{"compound": "clean Cu(111)", "system": "tricarbonyl(2,3-dimethylbutadiene)ruthenium adsorbed on a full inhibitor layer of ethanol (bound by EtOH → C2H5O* + ½ H2; 4.7 per nm²), less one molecule per cell,, 1.48 nm² of surface per supercell", "method": "rev-vdW-DF2//r²SCAN+rVV10", "remark": "not checked against measurements", "non-dissociative adsorption energy (negative if bound) [eV]": -0.54}
{"compound": "clean Ru(0001)", "system": "tricarbonyl(trimethylenemethane)ruthenium adsorbed on a full inhibitor layer of benzotriazole (bound by benzotriazole → C6H5N3*; 1.9 per nm²), 1.57 nm² of surface per supercell", "method": "rev-vdW-DF2//r²SCAN+rVV10", "remark": "not checked against measurements", "non-dissociative adsorption energy (negative if bound) [eV]": -0.66}
{"compound": "amorphous Si3N4 surface with 4.3 NH2 nm⁻² and 4.3 NH nm⁻²", "system": "MoO2Cl2 adsorbed on a full inhibitor layer of CF3COOH (bound by CF3COOH + NH2* → C2O2F3* + NH3; 3.4 per nm²), 1.16 nm² of surface per supercell", "method": "HSE06-D3(BJ)//r²SCAN+rVV10", "remark": "not checked against measurements; one patch of a glass that a learned potential made; the slab has a lower form", "non-dissociative adsorption energy (negative if bound) [eV]": -0.84}
{"compound": "amorphous Al2O3 with 7.2 OH/nm²", "system": "tetrakis(tert-butoxo)hafnium adsorbed, 2.22 nm² of surface per supercell", "method": "optB88-vdW//r²SCAN+rVV10", "remark": "not checked against measurements; includes a surface proton's move; one patch of a glass that a learned potential made; the slab has a lower form", "non-dissociative adsorption energy (negative if bound) [eV]": -2.31}
{"compound": "amorphous HfO2 with 6.7 OH/nm²", "system": "bis(ethylcyclopentadienyl)ruthenium adsorbed on a full inhibitor layer of trimethoxy(propyl)silane (bound by Si(nPr)(OMe)3 + H* → SiC5H13O2* + CH4O; 2.5 per nm²), 1.19 nm² of surface per supercell", "method": "HSE06-D3(BJ)//r²SCAN+rVV10", "remark": "not checked against measurements; one patch of a glass that a learned potential made", "non-dissociative adsorption energy (negative if bound) [eV]": -0.74}
{"compound": "amorphous Ta2O5 with 4.7 OH/nm²", "system": "tricarbonyl(cycloheptatriene)molybdenum adsorbed, 1.27 nm² of surface per supercell", "method": "rev-vdW-DF2//r²SCAN+rVV10", "remark": "not checked against measurements; one patch of a glass that a learned potential made; the slab has a lower form", "non-dissociative adsorption energy (negative if bound) [eV]": -1.22}
{"compound": "bare W(110)", "system": "(cyclopentadienyl)tris(dimethylamido)hafnium adsorbed on a full inhibitor layer of pyrrole (bound by pyrrole → C4H4N* + ½ H2; 4.7 per nm²), 1.48 nm² cell", "method": "r²SCAN+rVV10", "remark": "not checked against measurements", "non-dissociative adsorption energy (negative if bound) [eV]": -1.06}
{"compound": "amorphous SiO2 with 4.1 OH/nm²", "system": "MoCl5 adsorbed on a full inhibitor layer of pivalic acid (bound by tBuCOOH + OH* → C5H9O2* + H2O; 2.8 per nm²), 1.45 nm² of surface per supercell", "method": "r²SCAN+rVV10", "remark": "not checked against measurements; one patch of a glass that a learned potential made; the slab has a lower form", "non-dissociative adsorption energy (negative if bound) [eV]": -0.93}
{"compound": "TiN(100) (clean surface)", "system": "tricarbonyl(2,3-dimethylbutadiene)ruthenium adsorbed on a full inhibitor layer of butylphosphonic acid (bound by BuPO3H2 → PC4H10O3* + ½ H2; 5.6 per nm²), less one molecule per cell,, 1.78 nm² of surface per supercell", "method": "rev-vdW-DF2//r²SCAN+rVV10", "remark": "not checked against measurements; its electronic state is in doubt", "non-dissociative adsorption energy (negative if bound) [eV]": -0.47}
{"compound": "clean Mo(110)", "system": "MoOCl4 adsorbed on a full inhibitor layer of acetylacetone (enol) (bound by Hacac → C5H7O2* + ½ H2; 3.3 per nm²), 1.54 nm² of surface per supercell", "method": "r²SCAN+rVV10", "remark": "not checked against measurements; the adsorbed precursor is ionized, so this holds only at about one per cell", "non-dissociative adsorption energy (negative if bound) [eV]": -2.11}
{"compound": "clean Co(0001)", "system": "HfCl4 adsorbed on a full inhibitor layer of aniline (bound by aniline → C6H6N* + ½ H2; 2.0 per nm²), less one molecule per cell,, 1.47 nm² of surface per supercell", "method": "rev-vdW-DF2//r²SCAN+rVV10", "remark": "not checked against measurements", "non-dissociative adsorption energy (negative if bound) [eV]": -2.24}